First-principles data

HSE06 hybrid DFT gives Pu2RuOsB8 (Amm2, No. 38) (remark: not the ground state; doubtful: it includes the strain energy of another functional's geometry) an energy of mixing from PuOsB4 and PuRuB4 in the Cmmm structure of -1.322 meV/atom.